Simulation summary

[r2SCAN] AgCu8 (I4/mmm), +2.4% biaxial strain in the (001) plane: strain perpendicular to the (001) plane = -3.915 %
[r2SCAN] WCo3Al2 (P4/mmm, tetragonal), biaxially strained by +1.5% in the (001) plane: strain perpendicular to the (001) plane = -1.210 %
[HSE06] defect chalcopyrite MnGa2Se4, biaxially strained by -3.6% in the (001) plane: strain perpendicular to the (001) plane = 3.725 %
[HSE06] Cs2K2Mg4SbAs3 (I4mm), +1.5% biaxial strain in the (001) plane: strain perpendicular to the (001) plane = -1.635 %
[r2SCAN] CsNaPdH2 (I4mm, tetragonal), biaxially strained by +1.5% in the (001) plane: strain perpendicular to the (001) plane = -0.580 %
[r2SCAN] ZrGeO4 (I4_1/amd, tetragonal), biaxially strained by -1% in the (001) plane: strain perpendicular to the (001) plane = 0.697 %
[r2SCAN] Sn3Si7 (I-4m2, tetragonal), biaxially strained by -0.5% in the (001) plane: strain perpendicular to the (001) plane = 0.409 %
[r2SCAN] MgAl2Se4 (I-42m, tetragonal), biaxially strained by -1.5% in the (001) plane: strain perpendicular to the (001) plane = 1.407 %
[r2SCAN] In4As2PSb (I-4), +2% biaxial strain in the (001) plane: strain perpendicular to the (001) plane = -2.184 %
[HSE06] Pb5S2Se3 (I4/mmm, tetragonal), biaxially strained by -1.5% in the (001) plane: strain perpendicular to the (001) plane = 0.345 %
[HSE06] YScIn2N4 (P4mm, tetragonal), biaxially strained by +1% in the (001) plane: strain perpendicular to the (001) plane = -0.810 %
[HSE06] La2FeAlO6 (I4/m), +1.5% biaxial strain in the (001) plane (remark: not the ground state): strain perpendicular to the (001) plane = -1.090 %
[r2SCAN] Ni2CuAl (I4/mmm, tetragonal), biaxially strained by -1% in the (001) plane: strain perpendicular to the (001) plane = 1.517 %
[HSE06] SrLa2S2F4 (I4/mmm, tetragonal), biaxially strained by -0.5% in the (001) plane: strain perpendicular to the (001) plane = 0.448 %
[r2SCAN] Ir3Ga2Al (P4/mmm), -0.75% biaxial strain in the (001) plane: strain perpendicular to the (001) plane = 1.263 %
[r2SCAN] CdSnAs2 (P-4m2, tetragonal), biaxially strained by +2.4% in the (001) plane: strain perpendicular to the (001) plane = -2.711 %
[r2SCAN] NbSbP2O10 (P4mm, tetragonal), biaxially strained by +1.6% in the (001) plane: strain perpendicular to the (001) plane = -0.723 %
[r2SCAN] Nb8Ag (I4/mmm, tetragonal), biaxially strained by -0.5% in the (001) plane: strain perpendicular to the (001) plane = 0.536 %
[r2SCAN] Sc2Te (I4/mmm, tetragonal), biaxially strained by -1.5% in the (001) plane: strain perpendicular to the (001) plane = 1.112 %
[r2SCAN] Ti2Ru3Al (P4/mmm, tetragonal), biaxially strained by +1.2% in the (001) plane: strain perpendicular to the (001) plane = -0.727 %
[r2SCAN] SrRhGa (P4/nmm, tetragonal), biaxially strained by +1.5% in the (001) plane: strain perpendicular to the (001) plane = -1.627 %
[r2SCAN] MgZnO2 (P-4m2, tetragonal), biaxially strained by -2% in the (001) plane: strain perpendicular to the (001) plane = 2.803 %
[r2SCAN] Zr2CuAs4 (P-4m2, tetragonal), biaxially strained by +0.75% in the (001) plane: strain perpendicular to the (001) plane = -0.970 %
[r2SCAN] Cr2Mn3Al (P4/mmm, tetragonal), biaxially strained by +3% in the (001) plane: strain perpendicular to the (001) plane = -1.768 %
[HSE06] In2Ga2AlAs5 (I-4m2, tetragonal), biaxially strained by -0.8% in the (001) plane: strain perpendicular to the (001) plane = 0.755 %
[r2SCAN] ZnHgO2 (C2/c, monoclinic), biaxially strained by -3% in the (001) plane (remark: doubtful: the result may have an error that comes from the set-up or the analysis): strain perpendicular to the (001) plane = 4.501 %
[HSE06] Ga3BP4 (P-4m2, tetragonal), biaxially strained by +0.75% in the (001) plane: strain perpendicular to the (001) plane = -0.544 %
[r2SCAN] kesterite Cu2ZnSnSe4 (I-4), -2% biaxial strain in the (001) plane: strain perpendicular to the (001) plane = 2.432 %
[r2SCAN] ZnGeP2 (P-4m2, tetragonal), biaxially strained by +3% in the (001) plane: strain perpendicular to the (001) plane = -2.578 %
[r2SCAN] MgHgSe2 (P-4m2, tetragonal), biaxially strained by +3.6% in the (001) plane: strain perpendicular to the (001) plane = -5.691 %
[r2SCAN] La2TiNbGe2 (P-4m2, tetragonal), biaxially strained by +2% in the (001) plane: strain perpendicular to the (001) plane = -2.637 %
[HSE06] RbCsMgBrCl3 (I4mm), +3% biaxial strain in the (001) plane: strain perpendicular to the (001) plane = -2.069 %